Computed values

Q: What does DFT-r2SCAN give for ScNiP in Pnma, No. 62?
A: The density is 5.39 g/cm³, the energy above competing phases is -68 meV/atom, the cohesive energy is 5.30 eV/atom and the states at Fermi level is 0.05 per eV per atom.

Q: What does DFT-r2SCAN give for NaCaAsO4 in Cmcm, No. 63?
A: The density is 3.51 g/cm³, the energy above competing phases is 23 meV/atom and the cohesive energy is 4.76 eV/atom.

Q: What does r2SCAN+rVV10 give for Ra3Y4O9 in R32, No. 155?
A: The density is 7.05 g/cm³, the energy above competing phases is -13 meV/atom and the cohesive energy is 6.47 eV/atom.

Task: estimate the DFT-r2SCAN result for BaRh12B6 in R-3m, No. 166.
Answer: density 9.80 g/cm³, energy above competing phases -2 meV/atom, cohesive energy 5.88 eV/atom and states at Fermi level 0.78 per eV per atom

Task: estimate the r2SCAN+rVV10 result for Sc2GeTe4 in C2/m, No. 12.
Answer: density 5.42 g/cm³, energy above competing phases 52 meV/atom and cohesive energy 4.21 eV/atom

Q: What does r2SCAN+rVV10 give for BiGeTe3 in R-3?
A: The density is 6.51 g/cm³, the energy above competing phases is -30 meV/atom and the cohesive energy is 3.02 eV/atom.

Task: estimate the r2SCAN+rVV10 result for Hg5O4Cl2 in Ibam, No. 72.
Answer: density 9.14 g/cm³, energy above competing phases -4 meV/atom and cohesive energy 2.19 eV/atom
In experiments on it, the density is 9.5 g/cm³ (pinchite, natural mineral specimen, specific gravity).

Task: estimate the r2SCAN+rVV10 result for CsLiCl2 in P4/nmm, No. 129.
Answer: density 3.16 g/cm³, energy above competing phases 3 meV/atom and cohesive energy 3.49 eV/atom

Task: estimate the DFT-r2SCAN result for SrAg3Si in P4/nmm, No. 129.
Answer: density 6.72 g/cm³, energy above competing phases 53 meV/atom, cohesive energy 3.25 eV/atom and states at Fermi level 0.48 per eV per atom

Task: estimate the DFT-r2SCAN result for YCu2Ge2 in I4/mmm, No. 139.
Answer: density 7.19 g/cm³, energy above competing phases -46 meV/atom, cohesive energy 4.49 eV/atom and states at Fermi level 0.22 per eV per atom

Task: estimate the DFT-r2SCAN result for NaYMo2O8 in I-4, No. 82.
Answer: density 4.74 g/cm³, energy above competing phases -29 meV/atom and cohesive energy 5.89 eV/atom

Q: What does DFT-r2SCAN give for Zr5Pb3 in P63/mcm, No. 193?
A: The density is 9.47 g/cm³, the energy above competing phases is -15 meV/atom, the cohesive energy is 4.98 eV/atom and the states at Fermi level is 0.54 per eV per atom.

Q: What does DFT-r2SCAN give for L21 GdAg2In?
A: The density is 9.47 g/cm³, the energy above competing phases is -17 meV/atom, the cohesive energy is 3.42 eV/atom and the states at Fermi level is 0.33 per eV per atom.

Task: estimate the DFT-r2SCAN result for AgAlSeS in Cc, No. 9.
Answer: density 4.47 g/cm³, energy above competing phases 4 meV/atom and cohesive energy 3.81 eV/atom

Task: estimate the DFT-r2SCAN result for B1 YN.
Answer: density 5.83 g/cm³, energy above competing phases -334 meV/atom and cohesive energy 6.41 eV/atom
Experimentally, it has a density of 5.9 g/cm³ (cubic, theoretical (fully dense) density) and a cohesive energy of 1197 kJ/mol, or 6.203 eV per atom (heats of formation).

Task: estimate the DFT-r2SCAN result for Eu2Pd3AuGa4 in P4mm, No. 99.
Answer: density 9.26 g/cm³, energy above competing phases 13 meV/atom, cohesive energy 3.91 eV/atom and states at Fermi level 0.66 per eV per atom

Task: estimate the r2SCAN+U+rVV10 result for LiV(HPO4)2 in P21212, No. 18.
Answer: density 3.01 g/cm³ and energy above competing phases -1 meV/atom

Q: What does r2SCAN+U give for TbMnO4 in I41/amd, No. 141?
A: The density is 5.83 g/cm³ and the energy above competing phases is 118 meV/atom.

Q: What does optB86b-vdW give for Tb3ThC2 in R-3m, No. 166?
A: The density is 8.84 g/cm³, the energy above competing phases is 17 meV/atom and the states at Fermi level is 1.21 per eV per atom.

Q: What does r2SCAN+rVV10 give for downeyite (SeO2)?
A: The density is 4.24 g/cm³, the energy above competing phases is -198 meV/atom and the cohesive energy is 3.55 eV/atom.
When it is measured, the density is 4.162 g/cm³ (selenolite).

Task: estimate the r2SCAN+U result for PbVO3 in P4mm.
Answer: density 7.42 g/cm³ and energy above competing phases 15 meV/atom

Q: What does DFT-r2SCAN give for Cd4Se3S in Pmn21, No. 31?
A: The density is 5.34 g/cm³, the energy above competing phases is 2 meV/atom and the cohesive energy is 2.63 eV/atom.

Q: What does r2SCAN+rVV10 give for AcBiSe in I4/mmm, No. 139?
A: The density is 9.00 g/cm³, the energy above competing phases is -82 meV/atom, the cohesive energy is 4.71 eV/atom and the states at Fermi level is 0.08 per eV per atom.

Task: estimate the DFT-r2SCAN result for Ti5Ga3 in P63/mcm (no spin).
Answer: density 5.68 g/cm³, cohesive energy 4.46 eV/atom and states at Fermi level 1.124 per eV per atom